{"compound": "TaNbAu8", "space_group": "Cmmm", "method": "HISS", "density of states within about 0.2 eV of the Fermi energy [states/eV per atom]": 0.323}
{"compound": "BaAuCd3", "space_group": "I4mm", "method": "HSE", "density of states within about 0.2 eV of the Fermi energy [states/eV per atom]": 0.521}
{"compound": "Pd2CuAl3", "space_group": "P4/mmm", "method": "SOGGA", "density of states within about 0.2 eV of the Fermi energy [states/eV per atom]": 0.271}
{"compound": "PtZnIn", "space_group": "F-43m", "method": "SG4", "density of states within about 0.2 eV of the Fermi energy [states/eV per atom]": 0.396, "mean Fermi velocity ⟨v_F⟩ [10⁵ m/s]": 10.30}
{"compound": "ZrAl3-type Pd3In", "space_group": "I4/mmm", "system": "+2% biaxial strain in the (100) plane", "method": "GGA-PBEsol", "remark": "doubtful: the average over energy may be far from the value at the Fermi level itself, and can even change the other way", "density of states within about 0.2 eV of the Fermi energy [states/eV per atom]": 0.483}
{"compound": "Ba2CuZn", "space_group": "R3m", "method": "HSE", "density of states within about 0.2 eV of the Fermi energy [states/eV per atom]": 0.761, "mean Fermi velocity ⟨v_F⟩ [10⁵ m/s]": 4.235}
{"compound": "NbMo2SiC4", "space_group": "P3m1", "method": "BLYP", "density of states within about 0.2 eV of the Fermi energy [states/eV per atom]": 0.128}
{"compound": "infinite-layer SrCuO2", "space_group": "P4/mmm", "system": "+1.5% uniaxial strain along [100]", "method": "GGA-PBEsol", "density of states within about 0.2 eV of the Fermi energy [states/eV per atom]": 0.179, "mean Fermi velocity ⟨v_F⟩ [10⁵ m/s]": 6.742, "elastic strain energy [meV per atom]": 1.816, "longitudinal stress in uniaxial tension (+) or compression (−) [GPa]": 2.944}
{"compound": "ScAu5", "space_group": "F-43m", "method": "HSE", "remark": "doubtful: the k-mesh, or the interpolation on it, may be too coarse", "density of states within about 0.2 eV of the Fermi energy [states/eV per atom]": 0.519}
{"compound": "Hf2Cr3Mn", "space_group": "R-3m", "system": "+3.6% uniaxial strain along [11-20]", "method": "r²SCAN", "density of states within about 0.2 eV of the Fermi energy [states/eV per atom]": 0.596, "elastic strain energy [meV per atom]": 11.87, "longitudinal stress in uniaxial tension (+) or compression (−) [GPa]": 7.335}
{"compound": "Hg5S4Se", "space_group": "I4/mmm", "system": "on the lattice of Pb5S4Se", "method": "AM05", "density of states within about 0.2 eV of the Fermi energy [states/eV per atom]": 0.692}
{"compound": "Ti3Mo2Co", "space_group": "P4/mmm", "method": "WC", "density of states within about 0.2 eV of the Fermi energy [states/eV per atom]": 1.109, "spin polarisation of the electronic states near the Fermi level [%]": -0.47, "largest local spin magnetic moment μ_spin [Bohr magnetons]": 0.516}
{"compound": "LaPd4Zn", "space_group": "Cmmm", "system": "-4.5% biaxial strain in the (100) plane", "method": "AM05", "density of states within about 0.2 eV of the Fermi energy [states/eV per atom]": 0.368}
{"compound": "SnMoS4", "space_group": "Cm", "system": "+3% biaxial strain in the (100) plane", "method": "DFT-LDA", "density of states within about 0.2 eV of the Fermi energy [states/eV per atom]": 0.380, "elastic strain energy [meV per atom]": 14.99, "mean in-plane stress σ_∥ (positive = tensile) [GPa]": 3.933}
{"compound": "TaSi", "space_group": "P-6m2", "method": "r2SCAN+D3(BJ)-ATM", "density of states within about 0.2 eV of the Fermi energy [states/eV per atom]": 0.375, "mean Fermi velocity ⟨v_F⟩ [10⁵ m/s]": 7.030, "ħω_p (directional average) [eV]": 6.040, "Drude ħω_p (ab-plane component) [eV]": 6.240, "unscreened plasma frequency along c [eV]": 5.619, "orientation-averaged ρλ product [10⁻¹⁶ Ω m²]": 11.14}
{"compound": "D03 Cu3Al", "system": "-1.5% uniaxial strain along [111]", "method": "BLYP", "density of states within about 0.2 eV of the Fermi energy [states/eV per atom]": 0.269, "mean Fermi velocity ⟨v_F⟩ [10⁵ m/s]": 12.02, "elastic strain energy [meV per atom]": 1.954, "longitudinal stress in uniaxial tension (+) or compression (−) [GPa]": -3.592}
{"compound": "ErTeF", "space_group": "P4/nmm", "method": "GGA-PBEsol", "density of states within about 0.2 eV of the Fermi energy [states/eV per atom]": 2.678, "spin polarisation of the electronic states near the Fermi level [%]": -82.29, "largest local spin magnetic moment μ_spin [Bohr magnetons]": 2.526}
{"compound": "ZnMg2", "space_group": "I4/mcm", "method": "HSE", "density of states within about 0.2 eV of the Fermi energy [states/eV per atom]": 0.355}
{"compound": "SrAg2Al2", "space_group": "I4/mmm", "method": "r²SCAN", "density of states within about 0.2 eV of the Fermi energy [states/eV per atom]": 0.446, "ħω_p (directional average) [eV]": 5.557, "Drude ħω_p (ab-plane component) [eV]": 5.278, "unscreened plasma frequency along c [eV]": 6.077, "orientation-averaged ρλ product [10⁻¹⁶ Ω m²]": 13.03, "basal-plane ρλ [10⁻¹⁶ Ω m²]": 13.58}
{"compound": "NbRu3", "space_group": "P63/mmc", "method": "HSEsol+SOC", "density of states within about 0.2 eV of the Fermi energy [states/eV per atom]": 0.842}
{"compound": "ReMoB2", "space_group": "Amm2", "system": "on the lattice of ReCrB2", "method": "HSE", "density of states within about 0.2 eV of the Fermi energy [states/eV per atom]": 0.305, "mean Fermi velocity ⟨v_F⟩ [10⁵ m/s]": 8.493}
{"compound": "CaMgZn2Al2", "space_group": "P-3m1", "system": "on the lattice of BaMgZn2Al2", "method": "WC", "density of states within about 0.2 eV of the Fermi energy [states/eV per atom]": 0.418}
{"compound": "BaCuGa", "space_group": "P4/nmm", "method": "HISS", "density of states within about 0.2 eV of the Fermi energy [states/eV per atom]": 0.591}
{"compound": "Y4Pt3Pd", "space_group": "P4/mmm", "method": "HISS", "density of states within about 0.2 eV of the Fermi energy [states/eV per atom]": 0.458}
{"compound": "Li2Hg2PSb", "space_group": "R3m", "system": "-1% uniaxial strain along [1-100]", "method": "OFR2", "density of states within about 0.2 eV of the Fermi energy [states/eV per atom]": 0.081}
{"compound": "BaAg2GaSn", "space_group": "Imm2", "method": "HSEsol", "density of states within about 0.2 eV of the Fermi energy [states/eV per atom]": 0.350}
{"compound": "SrNi2In3", "space_group": "P6/mmm", "method": "WC", "density of states within about 0.2 eV of the Fermi energy [states/eV per atom]": 0.677}
{"compound": "NiAs-type NbS", "space_group": "P63/mmc", "system": "-1% uniaxial strain along [1-100]", "method": "HISS", "density of states within about 0.2 eV of the Fermi energy [states/eV per atom]": 0.479, "mean Fermi velocity ⟨v_F⟩ [10⁵ m/s]": 7.637, "elastic strain energy [meV per atom]": 0.975, "longitudinal stress in uniaxial tension (+) or compression (−) [GPa]": -2.268}
{"compound": "Ti3NiPd2Ge3", "space_group": "Amm2", "system": "+4.5% uniaxial strain along [100], other dimensions held", "method": "r2SCAN+SOC", "density of states within about 0.2 eV of the Fermi energy [states/eV per atom]": 0.569, "elastic strain energy [meV per atom]": 20.63, "longitudinal stress in uniaxial tension (+) or compression (−) [GPa]": 9.566}
{"compound": "Si3CGe2", "space_group": "I-4m2", "method": "HSEsol", "density of states within about 0.2 eV of the Fermi energy [states/eV per atom]": 0.023}
{"compound": "MgZn5", "space_group": "P-6m2", "method": "PBEsol+D3", "density of states within about 0.2 eV of the Fermi energy [states/eV per atom]": 0.237}
{"compound": "TaNbIn", "space_group": "I4mm", "method": "GGA-PBEsol", "density of states within about 0.2 eV of the Fermi energy [states/eV per atom]": 0.751, "mean Fermi velocity ⟨v_F⟩ [10⁵ m/s]": 3.635, "VRH shear modulus G [GPa]": 76.08, "E_VRH [GPa]": 195.5, "elastic stiffness constant C11 [GPa]": 222.5, "elastic stiffness constant C12 [GPa]": 155.0}